- In1 Si1 Y1 [Cmcm]: r²SCAN Y 4d PDOS at EF (states/eV/Y atom) 0.62, In 5s PDOS at EF (states/eV/In atom) 0.084, In 5p PDOS at EF (states/eV/In atom) 0.38, Si 3p PDOS at EF (states/eV/Si atom) 0.17